Computed values

PBE0 gives Al on Sn's site next to N on O's site in rutile SnO2 [P42/mnm] (remark: Al_Sn–N_O(+3) has rearranged away from the named sites; N_O(+4) may not be converged; the host may rearrange around N_O(+4)) a binding energy (positive if they attract) (Al_Sn(-1) + N_O(+4) → Al_Sn–N_O(+3)) of 4.01 eV.
HSE06 predicts that the (010) Li₃Cs₂I₅ surface [C2/m, No. 12] (terminated by Li3Cs2I5 over Li3Cs2I5, from the bulk band edges) has an electron affinity of 1.2 eV.
HSE06 gives the (001) Mg₂P₂Se₆ surface [C2/m, No. 12] (terminated by 3 Se over P, from the bulk band edges) an electron affinity of 3.6 eV.
r2SCAN predicts that the (110) Eu₂GeB₂O₈ surface [Pbcn, No. 60] (terminated by O (out of GeO₂) over GeO (out of GeO₂) and BO) has a surface energy of 1.1 J/m2.